With r2SCAN, we obtain for TiNiAu2 (Pmmn) a ΔH$_{f}$ of -0.33 eV/atom.
Calculations on SrGa$_{2}$As$_{2}$ (P6$_{3}$/mmc) with r2SCAN yield an electron effective mass of 0.06 m0.
With r2SCAN+U, we obtain for RbCe$_{2}$Br$_{7}$ (Cmmm) a calculated VBM–CBM gap of 2.05 eV.
With r2SCAN shifted to the HSE06 gap, we obtain for Rb$_{3}$AcU$_{2}$O$_{9}$ (P$\bar{3}$m1) a long-wavelength index of refraction of 1.97, an electronic dielectric constant of 3.90, an index of refraction at 589 nm of 2.03, an optical anisotropy Δn in the long-wavelength limit of 0.002, a birefringence at 589 nm of 0.003 and an Abbe coefficient of 25.